Computed values

According to HSE06, the Ga_Si defect in InCuSiSe4 (I-4) (1 out of 5) (remark: doubtful: it includes the strain energy of another functional's geometry) has a substitution energy E_sub of 0.77 eV.
At the r2SCAN level, the Pd_Ni defect (9-fold site) in a sheet of Ni2TaTe3 (1 out of 12) shows a substitution energy E_sub of 0.14 eV.
According to PET-OMat-S+D3(BJ) (machine-learned potential), the Cl_S defect in Zn3SSe2 (Cc) (1 out of 6) has a substitution energy E_sub of 0.54 eV.
At the PET-OMat-S (machine-learned potential) level, Ta substituting for Ni in Ni (Fm-3m) (1 in 27) shows a substitution energy E_sub of -1.09 eV.
According to r2SCAN, the Y_Nb defect (5-fold site) in gamma-Nb4N3 (1 out of 20) has a substitution energy E_sub of -0.63 eV.
At the PBEsol level, W substituting for Sb (site 1 of 2) in Y6Bi2Sb3Te (P-1) (1 in 9) shows a substitution energy E_sub of 6.64 eV.
At the HSE06 level, the Hg_Zn defect (site 3 of 3) in Zn11Ca (I4_1/amd) (1 out of 22) shows a substitution energy E_sub of 0.22 eV.
At the r2SCAN+rVV10 level, Cr substituting for Mn in MnAl12 (Im-3) (1 in 4) shows a substitution energy E_sub of 0.27 eV.